Crystal, Space group, System, Method, "Lowest static phonon frequency in the supercell at 300 K (SCPH, machine-learned potential) [cm-1]", "Static frequency of the softest cell-doubling mode at 300 K (SCPH, machine-learned potential) [cm-1]", σ^A(300 K) from SCPH using an ML potential, MLIP-based SCPH lattice vibrational free energy at 300 K [meV per atom], "Dynamical stabilization temperature (SCPH, machine-learned potential) [K]"
orthorhombic cesium tetrachloroaluminate (CsAlCl₄), #62, temperature: 300, "PET-MAD, anharmonic (SCPH) (on a structure that the potential relaxed and DFT didn't)", 9, 9, 0.35, -46.4, 0.0